First-principles data

crystal, case, theory, remark, relaxation volume in charge state -2 with the Fermi level at the valence band maximum [Å^3], "V_rel (q = -2, EF = CBM) [Å^3]", "dΔE_f/dε for (001) in-plane biaxial strain (positive in tension), q = -2, εF = 0 at the VBM [meV/%]", "strain coefficient of the formation energy for uniaxial stress along [100], tension positive, charge state q = -2, EF = VBM [meV/%]"
ferroelectric orthorhombic HfO2, "hydrogen-scandium pair (H_i–Sc_Hf), in its lowest form at each charge", hybrid DFT (HSE06), not checked against measurements, 4.4, 1.6, -29, 51